Crystal; Space group; Case; experiment; Method; Remark; Static dielectric constant
LaBiO4; C2/c; -; -; DFT (PBEsol); doubtful; 18.0
monoclinic Cs2KLa3Te6; C2/m, #12; -; -; DFT (PBEsol); -; 13.3
monoclinic Li2HgSnSSe3; Cm, #8; -; -; r2SCAN meta-GGA; -; 11.5
trigonal AlSiCN; P3m1, #156; -2.4% biaxial strain in the (0001) plane; -; r2SCAN meta-GGA; -; 9.1
SrCaMg4P2As2; Cm; -; -; r2SCAN meta-GGA; -; 13.6
monoclinic Rb2InScS4; P2/m, #10; on the lattice of Rb2YScS4; -; r2SCAN+D3(BJ)-ATM; -; 14.3
K2TlTaSe4; I-42m; -; -; DFT (PBEsol); -; 12.7
trigonal KIrS2; P-3m1, #164; on the lattice of KIrSe2; -; DFT (PBEsol); -; 12.9
rhombohedral Ti2Pt2GePb; R3m, #160; -; -; DFT (PBEsol); doubtful; 26.9
scheelite-type calcium molybdenum oxide; -; +2% biaxial strain in the (001) plane; unstrained CaMoO4 (I41/a): static permittivity 10.8 (ceramic, at microwave frequency); r2SCAN meta-GGA; -; 11.5
tetragonal BaScGaTe4; P-42m, #111; -; -; r2SCAN meta-GGA; -; 10.4
trigonal BaLuO6Br; P312, #149; on the lattice of BaLuO6I; -; r2SCAN meta-GGA; -; 13.1